Calculated properties

Within r²SCAN+rVV10, the sodium nickel copper arsenide Na$_{2}$NiCuAs$_{2}$ (space group P-6m2) is found to have an energy of formation of -0.25 eV per atom.